First-principles data

[r²SCAN] copper niobium oxide (CuNbO3) [Cc] (remark: doubtful): hole mass (harmonic mean over directions) = 3.315 m_e
[PBEsol] Si3GeN4SeO [P1], ε_biax = -0.75% in the (100) plane (remark: doubtful): hole mass (harmonic mean over directions) = 1.440 m_e
[GLLB-SC] Li4SiGeO6 [Cm], -1.2% uniaxial deformation along [001] (remark: doubtful: the differences between the cells may be largely numerical noise or rounding): hole mass (harmonic mean over directions) = 3.068 m_e
[vdW-DF] lithium hexachloroniobate (LiNbCl6) [R-3], -2.4% uniaxial deformation along [0001] (remark: doubtful): hole mass (harmonic mean over directions) = 1.240 m_e
[PBEsol] ordered LiCl0.8Br0.2 [R-3m]: hole mass (harmonic mean over directions) = 0.819 m_e
[PBE] bismuth indium gallium oxide (Bi2InGaO6) [P-6m2]: hole mass (harmonic mean over directions) = 1.384 m_e, shear modulus (Hill average) = 42.22 GPa, Young's modulus (Hill average) = 114.6 GPa, elastic constant C11 = 173.4 GPa, elastic constant C12 = 110.9 GPa
[BLYP] palladium niobium sulfide (Pd3Nb2S8) [Pbam]: hole mass (harmonic mean over directions) = 0.815 m_e
[PBE] Zn3SiO5 [P4/nmm], ε_biax = +0.5% in the (001) plane (remark: doubtful): hole mass (harmonic mean over directions) = 1.465 m_e
[PBEsol] Mg2TiGeO6 [R3], -0.8% uniaxial strain along [0001]: hole mass (harmonic mean over directions) = 1.602 m_e, energy relative to the unstrained cell = 0.547 meV/atom, uniaxial stress, positive in tension = -1.897 GPa
[LAK] ordered Hf0.5Zr0.5O2 [C2/m] (remark: doubtful): hole mass (harmonic mean over directions) = 5.307 m_e
[r²SCAN] sodium vanadium nitride (Na3V6N11) [P4bm], ε_biax = +2.4% in the (100) plane: hole mass (harmonic mean over directions) = 1.754 m_e, energy relative to the unstrained cell = 5.055 meV/atom, mean in-plane stress, positive in tension = 2.459 GPa
[PBEsol] Ge2SiN4 [Pm], strained +3.6% in shear between [001] and [010] (remark: doubtful): hole mass (harmonic mean over directions) = 5.894 m_e
[PBEsol] PbMg2Se3 [P-3m1]: hole mass (harmonic mean over directions) = 0.291 m_e
[r²SCAN+rVV10] AlCl3 [R-3] (remark: doubtful): hole mass (harmonic mean over directions) = 2.115 m_e
[LDA] YScGaN3 [P3m1], on the lattice of YScInN3: hole mass (harmonic mean over directions) = 0.597 m_e
[LDA] SiO2 [I41/amd] (remark: doubtful): hole mass (harmonic mean over directions) = 2.397 m_e